Calculations on the (10-11) surface of α-titanium silicocarbide with r2SCAN yield a surface energy of 2.3 J/m².